First-principles data

the polar Pca2₁ phase of Hf<sub>0.5</sub>Zr<sub>0.5</sub>O<sub>2</sub> with 12.5 cat.% Sc and 6.25 cat.% Mo (stress-free, Hf<sub>13</sub>Zr<sub>13</sub>Sc<sub>4</sub>Mo<sub>2</sub>O<sub>64</sub> SQS supercell, one configuration) was studied in hybrid DFT (HSE06) (remark: not checked against measurements), where its mean optical permittivity equals 4.64.

aluminum- and chlorine-doped tetragonal ZrO<sub>2</sub> (space group P42/nmc) with Al on 3.12% of the cation sites and Cl on 1.56% of the anion sites (stress-free, Zr<sub>31</sub>AlO<sub>63</sub>Cl SQS supercell, one configuration) was studied in DFT (PBEsol) (remark: not checked against measurements), where its mean optical permittivity equals 5.53.

Within DFT (PBEsol), tetragonal (P42/nmc) Hf0.5Zr0.5O2 with Mg on 6.25% of the cation sites and compensating vacancies on 3.12% of the O sites (clamped to the polar phase's (111) plane at -2% biaxial strain, in its own lowest orientation, one quasi-random Hf15Zr15Mg2O62 cell) (remark: not checked against measurements; the tetragonal cell is distorted, and is tetragonal only on average) is found to have a mean optical permittivity of 5.15.